| Compound | Symmetry | Case | Theory | Electronic DOS in a window of about ±0.2 eV centered on the Fermi energy [states/eV per atom] |
|---|---|---|---|---|
| scandium monosulphide | P63/mmc | (10-10)-oriented surface, film 12.3 angstroms in thickness | r²SCAN | 0.597 |